Formula & Symmetry & Case & Functional & Calculated VBM–CBM gap [eV] \\
\hline
SrCa$_2$Cu & P4mm, No. 99 & lattice parameters set to SrCa$_2$Au values & DFT-LDA & 0.00 \\